Calculated properties

compound  case  method  remark  change in specific resistance relative to the clean grain boundary [fΩ m²]  areal resistance [fΩ m²]  ⟨R⟩, average electron reflection probability [%]  area-normalized Landauer conductance [×10¹⁵ S/m²]
Cu at the Σ3 (111)[11̄0] STGB of W (bcc)  interstitial, 2.87 solute atoms per nm²  r²SCAN + Landauer transport  this method missed its lab check on pure metals' clean boundaries; may not be converged  -0.28  1.19  50.2  0.4208